Calculated properties

three-reactant thermal ALD of iridium on the Ir(100) facet, with an Ir(CH$_2$CHCH$_2$)$_3$ dose, then an O$_2$ dose, then a H$_2$ dose, doses: 10 Pa for 2 s then 100 Pa for 10 s then 100 Pa for 10 s, with 5 s purges | a mean-field microkinetic model on optB88-vdW//rev-vdW-DF2 (worse than guessing on published processes) (remark: this model missed its lab check; the model has no sink for the precursor's carbon, so any that stays limits growth; no sign that the precursor is stable; near this end, the outcome rests on a by-product's vapour pressure, which is very unsure; near this end, etching may be this functional's error) | top of the ALD temperature window over a 50 to 400 °C sweep: 375 °C
plasma-free ALD of Rh metal on Rh(100) with [RhCl(CO)$_2$]2 and HCOOH, doses: 10 Pa for 2 s then 100 Pa for 10 s, with 5 s purges | a mean-field microkinetic model on r²SCAN+rVV10//rev-vdW-DF2 (worse than guessing on published processes) (remark: this model missed its lab check; the model has no sink for the precursor's carbon, so any that stays limits growth; no sign that the precursor is stable) | top of the ALD temperature window over a 50 to 400 °C sweep: 300 °C
three-reactant thermal ALD of molybdenum on the Mo(111) facet, with a Mo(C$_6$H$_6$)$_2$ dose, then an O$_2$ dose, then a H$_2$ dose, doses: 10 Pa for 2 s then 100 Pa for 10 s then 100 Pa for 10 s, with 5 s purges | a mean-field microkinetic model on r²SCAN+rVV10//rev-vdW-DF2 (worse than guessing on published processes) (remark: this model missed its lab check; the model has no sink for the precursor's carbon, so any that stays limits growth; no sign that the precursor is stable; saturation is unsure, as dense layers rebuild the surface) | top of the ALD temperature window over a 50 to 400 °C sweep: 400 °C